| Compound | Space group | Case | Functional | Average O–Ga bond length (2 bonds of the defect O, 64-site supercell, single k-point) [angstrom] | Mg–O bond length at the defect (64-site supercell, single k-point) [angstrom] |
|---|---|---|---|---|---|
| zinc-blende GaP | F-43m | Mg on Ga's site next to O on P's site, charge -2, Cs symmetry | HSE06 at r2SCAN's lattice | 1.897 | 2.001 |